When an O vacancy with added H near the interface of SiO2 on Si(001) (model 2) (distance from interface 1 into the Si: 0.8 Å) is calculated with HISS (remark: one site in one model; the passivant doesn't stay bonded at the defect; includes a wider rearrangement of the stack; not checked against measurements), the ΔE_pass (molecular H2 reference, EF at Si midgap, negative if exothermic) is 0.40 eV.
We ran HISS on O vacancy with added H near the amorphous Al2O3/amorphous InGaZnO4 interface (depth in a-Al2O3 = 2.0 Å, relative to interface 1) (remark: one site in one model; a lower structure may be missing; the passivant doesn't stay bonded at the defect; includes a wider rearrangement of the stack; its depth differs with its charge; not checked against measurements) and found that its E_reaction (passivation, H2 reservoir) at EF = E_midgap of amorphous InGaZnO4, negative for exothermic is -3.24 eV.
We ran HSE06 on O vacancy with added H near the amorphous HfO2/amorphous InGaZn4O7 interface (depth in a-InGaZn4O7 = 2.7 Å, relative to interface 1) (remark: one site in one model; includes a wider rearrangement of the stack; a lower structure may be missing; the passivant doesn't stay bonded at the defect; not checked against measurements) and found that its E_reaction (passivation, H2 reservoir) at EF = E_midgap of amorphous InGaZn4O7, negative for exothermic is -1.66 eV.